First-principles data

formula  symmetry  case  functional  remark  electron band mass [m₀]
SnGeSi2O8  P3  -  GGA-PBE  -  0.65
anatase-type zirconia  -  -  optB88-vdW  -  0.63
B3N2As  Cm  -  GFN1-xTB (tight binding)  -  0.62
Cd3SSe2  Cm  -  vdW-DF-C09  -  0.08
Al2PAs  Pmn21  -  r²SCAN  doubtful  0.32
Zn2HfSnO6  R3  -  GGA-PBEsol  -  0.29
ordered AlP0.25As0.75  Cm  -  GGA-PBE  doubtful  0.32
ordered Al0.75In0.25N  I4/mmm  -1.2% uniaxial strain parallel to [001]  LDA  -  0.35
BaPbHf2O6  P4/mmm  [110]–[001] shear strain: +6.75%  GGA-PBEsol  doubtful  0.88
octalithium stannate  R-3  ε_biax = -2% in the (10-10) plane  GGA-PBEsol  -  0.63
In8GeSiO16  P-1  external pressure of 4 GPa  GGA-PBEsol  -  0.21
K4ZnP2  C2221  ε_biax = +3% in the (001) plane  RPBE  -  0.27
Pb3ZrTi2O9  Pm  ε_biax = +1.2% in the (001) plane  GGA-PBEsol  doubtful  0.98
defect chalcopyrite cadmium thioaluminate  -  external pressure of 6 GPa  GGA-PBEsol  -  0.30
SnZnSSe  R3m  -  vdW-DF-cx  -  0.50
K2HI  P4/mmm  external pressure of 1 GPa  GGA-PBEsol  -  0.48